DFT results

r2SCAN predicts that Sc2W2C3 (#12) has a mean imaginary dielectric constant ε₂ due to interband transitions at wavelengths of 800 to 2500 nm of 29.

r2SCAN gives V3Sb(PO4)6 (P1) a mean atomic volume of 12.8 Å3/atom.

r2SCAN shifted to the HSE06 gap predicts that CaSiO3 (C2/c) has a zero-frequency electronic refractive index of 1.66, a clamped-ion dielectric permittivity ε(∞) of 2.74, a refractive index at 589 nm of 1.67, a Δn (long-wavelength limit) of 0.039, an optical birefringence at 589 nm of 0.040 and a Vd of 68. In the lab, CaSiO3 (phase not stated) shows a refractive index of 1.62. In the lab, CaSiO3 (wollastonite, P-1) shows a size of the birefringence of 0.014 (single crystal, at 589 nm).

r2SCAN gives Mo2As3 (#12) an average QTAIM charge of Mo of 0.70 e and an average QTAIM charge of As of -0.47 e.

r2SCAN gives CsOsTaO6 (#74) an average atomic basin volume of cesium from Bader analysis of 35.8 Å³, an average atomic basin volume of osmium from Bader analysis of 9.9 Å³, an average atomic basin volume of tantalum from Bader analysis of 9.0 Å³ and an average atomic basin volume of oxygen from Bader analysis of 13.9 Å³.

r2SCAN predicts that BaNiPdSb2 (#119) has a Ba 5d projected DOS at the Fermi level (states/eV per Ba atom) of 0.40, a Ni 3d projected DOS at the Fermi level (states/eV per Ni atom) of 0.71, a Pd 4d projected DOS at the Fermi level (states/eV per Pd atom) of 0.25, a Sb 5s projected DOS at the Fermi level (states/eV per Sb atom) of 0.038 and a Sb 5p projected DOS at the Fermi level (states/eV per Sb atom) of 0.37.

r2SCAN predicts that CsRh2As2 (#139) has a zz component of the Cs electric-field-gradient tensor in its principal axis system of -9.92 ×10²¹ V/m², a (Vxx − Vyy)/Vzz at the Cs site of 0.00, a magnitude of the Cs quadrupole coupling constant of 0.823 MHz, a highest Cs NQR frequency of 0.176 MHz, a zz component of the Rh electric-field-gradient tensor in its principal axis system of 1.64 ×10²¹ V/m² and a (Vxx − Vyy)/Vzz at the Rh site of 0.00.

r2SCAN+rVV10 predicts that Cs3P7 (#76) has a slope of Eg versus pressure of -50.1 meV/GPa, a calculated ∂Eg/∂(ln V) of 0.69 eV, a calculated volume deformation potential of the minimum direct band gap of 0.63 eV and a bulk modulus −V(∂P/∂V) of 13.9 GPa.

r2SCAN+rVV10 predicts that SrScAs (#129) has a mean imaginary dielectric constant ε₂ due to interband transitions at wavelengths of 800 to 2500 nm of 12.

r2SCAN+rVV10 predicts that RbScSnCl6 (#149) has a slope of Eg versus pressure of -114 meV/GPa, a calculated ∂Eg/∂(ln V) of 1.41 eV, a calculated volume deformation potential of the minimum direct band gap of 1.59 eV and a bulk modulus −V(∂P/∂V) of 12.4 GPa.

r2SCAN predicts that Bi3ScO6 (#14) has a slope of Eg versus pressure of 5.7 meV/GPa, a calculated ∂Eg/∂(ln V) of -0.73 eV, a calculated volume deformation potential of the minimum direct band gap of 0.14 eV and a bulk modulus −V(∂P/∂V) of 127 GPa.

r2SCAN gives BaIrPdIn2 (#129) an imaginary part of the interband dielectric function at 3 eV of 8.1 and an imaginary part of the interband dielectric function at 5 eV of 3.6.